Calculated properties

r²SCAN+rVV10 run on MgF2 (110), ligand transfer F* + SiCl(CH3)3 → Cl* + SiF(CH3)3, which hands Cl to a top Mg atom (originally bonded to 5 F), in-plane supercell area: 1.58 nm2 (remark: not checked against measurements; the ligand ends on another atom) finished: reaction energy (from the separated reactants to the separated products) = -0.05 eV, desorption energy of the gaseous product = 0.65 eV
HSE06-D3(BJ)//r²SCAN+rVV10 with a ωB97M-V cluster correction run on otherwise chlorine-terminated Ge(001) 2x1 surface, reaction F* + H* → HF(g) (recombinative desorption) at the two atoms of one dimer (Ge-F and Sn-H), 2.56 nm² simulation cell (remark: not checked against measurements) finished: reaction energy (to the separated products) = 1.19 eV, reaction energy (to the adsorbed products, before desorption) = 0.57 eV, desorption energy of the gaseous product = 0.63 eV
ωB97M-V//r²SCAN+rVV10 run on clean (11-20) surface of 4H-SiC, etch step SF4(g) → F (on 1 Si) + SF3 (on 1 C) (SF4 breaking its S-F bond), in-plane supercell area: 1.07 nm2 (remark: not checked against measurements) finished: reaction energy (from the separated reactants to the product) = -2.76 eV
r²SCAN+rVV10//rev-vdW-DF2 run on reaction AlH2(acac)* → AlH2* + acac* on Al/Cu-terminated θ-CuAl2(101), acac: acetylacetonate (remark: this method puts whole depositions too far uphill) finished: reaction energy (each species adsorbed separately) = 0.73 eV
RPBE//rev-vdW-DF2 run on the reaction H2O2* → OOH* + H* on Ir(111) precovered with 2.5 Me-amd per nm², 1.61 nm² cell, Me-amd: N,N'-dimethylacetamidinate (remark: not checked against measurements; an adsorbed state may be short-lived) finished: reaction energy (each species adsorbed separately) = 0.24 eV
RPBE//r²SCAN+rVV10 run on Si(100)-(2×1), with one H on each dimer atom, etch step (*Si)2(*SiH)SiH + H(g) → (*Si)2SiH2 + *SiH• (H• breaking the Si-Si dimer bond; biaxially strained by +2%), 1.23 nm² cell (remark: not checked against measurements) finished: reaction energy (from the separated reactants to the product) = -1.14 eV
rev-vdW-DF2 run on the reaction H2* + Br* → HBr* + H* on Mo(321) precovered with 7.2 Br per nm², 1.11 nm² cell (remark: not checked against measurements) finished: reaction energy (each species adsorbed separately) = 0.83 eV
ωB97M-V//r²SCAN+rVV10 run on otherwise clean (110)-oriented InAs surface, reaction PH2* + H* → PH* + H2(g) (elimination from an adsorbed fragment; the group's H leaves with the other site's H, and its P atom bonds to that site) at two bonded surface atoms (In-PH2 and As-H), 1.57 nm² simulation cell (remark: not checked against measurements; the surface rearranged as it relaxed) finished: reaction energy (to the separated products) = 0.94 eV, reaction energy (to the adsorbed products, before desorption) = 0.83 eV, desorption energy of the gaseous product = 0.11 eV
r²SCAN+rVV10 run on otherwise H-covered diamond(001)-2×1, reaction CH3* + H* → CH4(g) (recombinative desorption) at the two atoms of one dimer (C-CH3 and C-H), 1.01 nm² simulation cell (remark: not checked against measurements) finished: reaction energy (to the separated products) = 3.01 eV, reaction energy (to the adsorbed products, before desorption) = 2.87 eV, desorption energy of the gaseous product = 0.14 eV
r²SCAN+rVV10 run on otherwise clean (10-10)-oriented InN surface, reaction NH2* → NH* + H* (decomposition of an adsorbed fragment; the group's H moves to a surface N atom that is three or more bonds from its site, and its N atom bonds to a surface In atom that is two bonds from its site) at two bonded surface atoms (In-NH2 and N-H), 1.61 nm² simulation cell (remark: not checked against measurements; the surface rearranged as it relaxed) finished: reaction energy = 0.18 eV
rev-vdW-DF2 run on AlHI* → AlH* + I* on the Al-terminated NiAl(100) surface (remark: this method puts whole depositions too far uphill) finished: reaction energy (each species adsorbed separately) = -0.52 eV
RPBE//rev-vdW-DF2 run on CN_ad → Cad + N_ad on Al/Ru-terminated RuAl(110) (remark: not checked against measurements) finished: reaction energy (each species adsorbed separately) = -0.47 eV
RPBE//rev-vdW-DF2 run on cyclo[CH(SiI3)CHCHCHCH]* → cyclo[CH(SiI2)CHCHCHCH]* + I* step on tetragonal MoSi2(110) (Mo/Si termination) (remark: not checked against measurements) finished: reaction energy (each species adsorbed separately) = -0.94 eV
RPBE//rev-vdW-DF2 run on reaction cyclo[C(CH3)(SiCl2)CHCHCHCH]* → cyclo[C(CH3)(SiCl)CHCHCHCH]* + Cl* on Si-terminated ZrSi2(021) (axes c < a < b) (remark: not checked against measurements) finished: reaction energy (each species adsorbed separately) = -0.63 eV
rev-vdW-DF2 run on the reaction Ir(CH2CHCH2)* → Ir(CH2CHCH)* + H* on Si-terminated IrSi(011) (axes b < a < c) precovered with 2.5 Cl per nm², 1.57 nm² cell (remark: this method puts whole depositions too far uphill) finished: reaction energy (each species adsorbed separately) = 0.57 eV
rev-vdW-DF2 run on the reaction Si2H6* → 2 SiH3* on Ru(10-15) precovered with 5.9 Si per nm², 1.35 nm² cell (remark: not checked against measurements; an adsorbate has partly split; an adsorbed state may be short-lived; it may split as it lands) finished: reaction energy (each species adsorbed separately) = -1.56 eV